DFT results

With DFT (PBEsol), we obtain for CsRbGeCl4 [I4mm] a mean electronic dielectric constant ε_∞ of 4.308 and a static refractive index n(0) averaged over directions of 2.076.
With DFT (PBEsol), we obtain for SrSn2Se3 [Immm] (remark: doubtful) a mean electronic dielectric constant ε_∞ of 18.68 and a static refractive index n(0) averaged over directions of 4.322.